{"formula": "Bi1 C2 Ga1 Sc6", "sg": "No. 123", "case": "+2% uniaxial strain along [001]", "xc": "PET-MAD-S 1.6 (machine-learned potential)", "atomic volume [Å^3/atom]": 18.6}